DFT results

[r2SCAN] Hf2Mn3Co [R-3m]: density = 10.47 g cm⁻³, ΔE vs. competing phases = 36 meV/atom, E_coh = 4.74 eV atom⁻¹, density of states at the Fermi level = 0.40 per eV per atom
[r²SCAN+rVV10] magnesium monosulfide [P6_3/mmc, hexagonal]: density = 2.23 g cm⁻³, E_coh = 4.08 eV atom⁻¹; vs measured: MgS (Fm-3m): cohesive energy = 185 kcal/mol, or 4.01 eV per atom (six-coordinate structure); MgS (cubic, Fm-3m): density = 2.68 g/cm³ (theoretical density)
[r²SCAN+U] SrCuCoF7 [C2/c, monoclinic]: density = 4.12 g cm⁻³, ΔE vs. competing phases = 38 meV/atom
[r2SCAN] AlHf2O3 [P-1]: density = 8.99 g cm⁻³, ΔE vs. competing phases = 111 meV/atom, E_coh = 7.01 eV atom⁻¹, density of states at the Fermi level = 0.16 per eV per atom
[r2SCAN] CoAl2Si [C2/m, monoclinic]: density = 4.39 g cm⁻³, ΔE vs. competing phases = 116 meV/atom, E_coh = 4.38 eV atom⁻¹, density of states at the Fermi level = 0.35 per eV per atom
[r²SCAN+U] manganous ferrite [Pm, monoclinic]: density = 4.94 g cm⁻³, ΔE vs. competing phases = 14 meV/atom; vs measured: MnFe2O4 (spinel, Fd-3m): density = 4.969 g/cm³ (X-ray)
[r2SCAN] aluminum(I) fluoride [P3, trigonal]: density = 2.86 g cm⁻³, ΔE vs. competing phases = 71 meV/atom, E_coh = 4.74 eV atom⁻¹, density of states at the Fermi level = 0.13 per eV per atom
[r²SCAN+rVV10] MgNb2Se4 [Pnnm], no spin: density = 6.11 g cm⁻³, E_coh = 4.90 eV atom⁻¹
[r²SCAN+U+rVV10] CsMn4NCl6 [F-43m, cubic]: density = 3.28 g cm⁻³, ΔE vs. competing phases = 58 meV/atom
[PBEsol] Pd5Te [P6_322, hexagonal]: density = 11.75 g cm⁻³, ΔE vs. competing phases = 12 meV/atom, density of states at the Fermi level = 0.83 per eV per atom
[r²SCAN+rVV10] MgZn2Be2Te5 [P2_1, monoclinic]: density = 5.06 g cm⁻³, ΔE vs. competing phases = 26 meV/atom, E_coh = 3.13 eV atom⁻¹
[r²SCAN+rVV10] Mg3SnP2Se2 [P4/mmm, tetragonal]: density = 4.21 g cm⁻³, ΔE vs. competing phases = 173 meV/atom, E_coh = 3.44 eV atom⁻¹, density of states at the Fermi level = 0.28 per eV per atom
[r2SCAN] Ti2Zn3Si [C2/c, monoclinic]: density = 6.10 g cm⁻³, ΔE vs. competing phases = 59 meV/atom, E_coh = 3.45 eV atom⁻¹, density of states at the Fermi level = 0.38 per eV per atom
[r2SCAN] BaV3Rh5 [P-1, triclinic]: density = 8.36 g cm⁻³, ΔE vs. competing phases = 88 meV/atom, E_coh = 5.12 eV atom⁻¹, density of states at the Fermi level = 0.64 per eV per atom
[r2SCAN] GdInO2 [P4/nmm, tetragonal]: density = 7.22 g cm⁻³, ΔE vs. competing phases = 301 meV/atom, E_coh = 5.44 eV atom⁻¹, density of states at the Fermi level = 0.07 per eV per atom
[r2SCAN] Nb12CrMn3 [Fm-3, cubic]: density = 8.02 g cm⁻³, ΔE vs. competing phases = 23 meV/atom, E_coh = 5.64 eV atom⁻¹, density of states at the Fermi level = 0.65 per eV per atom